crystal & symmetry & functional & remark & highest optical phonon frequency at Γ [1/cm] \\
\hline
SrCa3O4 & Pm-3m & r2SCAN+D3(BJ)-ATM & without LO-TO splitting & 410 \\